Simulation summary

Within DFT-r2SCAN, trigonal YZn2O6 (P-31m) (lattice parameters set to YMn2O6 values) is found to have a mean NN distance of 1.950 angstrom and an average nearest-neighbor distance at the 6-coordinate Zn site of 1.912 angstrom.

cubic Ta5Ti3 (Im-3m) (lattice parameters set to Ta5W3 values) was studied in DFT-r2SCAN, where its mean NN distance equals 2.810 angstrom and its average nearest-neighbor distance at the 8-coordinate Ti site equals 2.810 angstrom.

Within r2SCAN+rVV10, rhombohedral Na2RuBr6 (R-3) (lattice parameters set to Ag2RuBr6 values) is found to have a mean NN distance of 2.572 angstrom and an average nearest-neighbor distance at the 6-coordinate Na site of 2.886 angstrom.

orthorhombic Pt2NiSi (Fmmm) (lattice parameters set to Pt2NiGe values) was studied in DFT-r2SCAN, where its mean NN distance equals 2.451 angstrom and its average nearest-neighbor distance at the 12-coordinate Si site equals 2.716 angstrom.

LaRh2Si2 (I4/mmm) (on the lattice of URh2Si2) was studied in DFT-PBEsol, where its mean NN distance equals 2.494 angstrom and its average nearest-neighbor distance at the 16-coordinate La site equals 3.128 angstrom.

Within DFT-r2SCAN, tetragonal Sc3Cd2In (P4/mmm) (+2.4% biaxial strain in (100), no Poisson relaxation) is found to have a mean NN distance of 3.101 angstrom, a smallest first-neighbour distance of cadmium of 3.083 angstrom and a longest Cd bond length in the first coordination shell of 3.113 angstrom.

Within DFT-r2SCAN, tetragonal Sr2Au3AlPb4 (P-4m2) (lattice parameters set to Sr2Au3AlGe4 values) is found to have a mean NN distance of 2.731 angstrom and a Pb-site bond distance averaged over the first neighbor shell of 2.649 angstrom.

Within DFT-HSE06, double perovskite Ba2YSbO6 (Fm-3m) (shear strain of +6.75% between the [110] and [001] directions) is found to have a mean NN distance of 2.186 angstrom, a smallest first-neighbour distance of yttrium of 2.222 angstrom and a longest Y bond length in the first coordination shell of 2.222 angstrom.